Calculated properties

At the r2SCAN level, AgV2Ga4 (space group I4/mmm) shows a ρ_calc of 7.451 g/cm³, a unit-cell parameter a of 6.453 Å and a mean distance between the silver site and the 4 closest atoms of 2.620 Å. At the r2SCAN level, tetragonal Cu2IrGa (space group #123) shows a ρ_calc of 12.62 g/cm³, an average nearest-neighbor distance ⟨d_NN⟩ of 2.571 Å, a unit-cell parameter a of 3.636 Å, a c-axis lattice parameter of 3.871 Å and a mean distance between the gallium site and the 12 closest atoms of 2.628 Å.